Within DFT-PBEsol, Ta8CuAuAlGa (space group P422) is found to have a DOS near EF (about ±0.4 eV) of 0.682 states/eV per atom and a ΔH_mix relative to Ta8CuAuGa2 (P422) and Ta8CuAuAl2 (P422) of 10.71 meV atom⁻¹. Within DFT-r2SCAN, ordered SrPd2In1.5Ga0.5 (space group P-4m2) is found to have a DOS near EF (about ±0.4 eV) of 0.462 states/eV per atom. Within DFT-HSE06, Cu3Ag6Pd3Sn4 (space group Cm) is found to have a DOS near EF (about ±0.4 eV) of 0.275 states/eV per atom. Within DFT-r2SCAN, neutral platinum on the gold site in Y3Pt2Au3 (space group P31m) (24-atom cell) is found to have a DOS near EF (about ±0.4 eV) of 0.512 states/eV per atom. Within DFT-r2SCAN, Ti3AlB4 (space group Pmmm) is found to have a DOS near EF (about ±0.4 eV) of 0.418 states/eV per atom. Within DFT-HSE06, vanadium substituting for indium in Cu3Au-type Pt3In (1 in 8) is found to have a DOS near EF (about ±0.4 eV) of 0.491 states/eV per atom. Within DFT-HSE06, YNiGa (space group Pnma) is found to have a DOS near EF (about ±0.4 eV) of 0.505 states/eV per atom. Iron substituting for nickel in NiZnGa (space group P42/mmc) (12.5% Fe) was studied in DFT-HSE06, where its DOS near EF (about ±0.4 eV) equals 0.285 states/eV per atom. A neutral Rh vacancy in BaRhAl6 (space group P4/mmm) (32-atom cell) was studied in DFT-r2SCAN, where its DOS near EF (about ±0.4 eV) equals 0.342 states/eV per atom. Heusler MnCo2Si was studied in DFT-PBEsol, where its DOS near EF (about ±0.4 eV) equals 0.383 states/eV per atom and its maximum local spin moment equals 2.934 μB. In the lab, it shows an ordered moment of 3.57 μB (Heusler, for Mn). Copper substituting for aluminum in NiAs-type AlAs (space group P63/mmc) (16.7% Cu) was studied in TASK, where its DOS near EF (about ±0.4 eV) equals 0.304 states/eV per atom. Ca2Ag3Ga4Al (space group P-4m2) was studied in v2-sregTM, where its DOS near EF (about ±0.4 eV) equals 0.422 states/eV per atom. Within HISS, a neutral niobium vacancy (site 1 of 5) in Nb12MoAl3 (space group Pmmm) (32-atom cell) is found to have a DOS near EF (about ±0.4 eV) of 0.766 states/eV per atom. Ag7PdAl (space group Imm2) was studied in LAK, where its DOS near EF (about ±0.4 eV) equals 0.266 states/eV per atom. Within GAM, Ag3GeS4 (space group Pmn21) is found to have a DOS near EF (about ±0.4 eV) of 0.652 states/eV per atom. MgSc2RuC (space group P4/mmm) was studied in DFT-r2SCAN, where its DOS near EF (about ±0.4 eV) equals 0.356 states/eV per atom. Within SG4, La2Ni (space group C2/m) is found to have a DOS near EF (about ±0.4 eV) of 1.176 states/eV per atom. Within HSE06+D3(BJ), TiSn2TaS8 (space group P2/m) is found to have a DOS near EF (about ±0.4 eV) of 0.157 states/eV per atom. Within HISS, neutral calcium on the palladium site in Ca2RhPdN (space group P4/mmm) (40-atom cell) (remark: doubtful: the average over energy may be far from the value at the Fermi level itself, and can even change the other way) is found to have a DOS near EF (about ±0.4 eV) of 0.298 states/eV per atom. Within SG4, a neutral arsenic vacancy (site 2 of 3) in Zr2CuAs4 (space group P-4m2) (28-atom cell) is found to have a DOS near EF (about ±0.4 eV) of 0.279 states/eV per atom. Within LDA (VWN), Sc4Ir7Ge6 (space group Im-3m) is found to have a DOS near EF (about ±0.4 eV) of 0.409 states/eV per atom. Within rVV10, hafnium substituting for zirconium in ZrI2Cl (space group Ama2) (1 in 8) is found to have a DOS near EF (about ±0.4 eV) of 0.571 states/eV per atom. Sc4PtZn2Ga (space group R-3m) was studied in DFT-HSE06, where its DOS near EF (about ±0.4 eV) equals 0.389 states/eV per atom. Within DFT-HSE06, ordered ScRh2In0.5Al0.5 (space group P4/mmm) is found to have a DOS near EF (about ±0.4 eV) of 0.167 states/eV per atom.